formula	space group	case	theory	remark	A_iso(⁶⁹Ga) [MHz]	b(⁶⁹Ga) (axial hf term, A∥ = a + 2b) [MHz]
wurtzite GaN	P63mc	Ge on Ga's site next to a vacancy of Ga, charge 0, spin 1, about C1 symmetry, nucleus: Ga with 4 N at 1.92 to 1.95 Å, 1.92 Å from the atom with the most spin, the lower in isotropic coupling's size of 2 such	r2SCAN on HSE06 geometries	the isotropic part lacks core polarization; in a test radical the isotropic part was over 25% off the all-electron value	-51.7	0.60
beta-Ga2O3	C2/m	As on O's site, charge 0, spin 1/2, on the O site with 3 Ga at a mean 1.91 Å, about Cs symmetry, nucleus: Ga with 6 O at 1.94 to 2.09 Å, 4.46 Å from the atom with the most spin, mean of 2 alike	r2SCAN on HSE06 geometries	this charge is never the stable one; the isotropic part lacks core polarization; in a test radical the isotropic part was over 25% off the all-electron value	29.1	2.30